trigonal SnGeSi [P3m1], neutral copper interstitial, 24-atom cell
functional: PBEsol
electronic density of states near the Fermi level (within about 0.4 eV): 0.142 states/eV per atom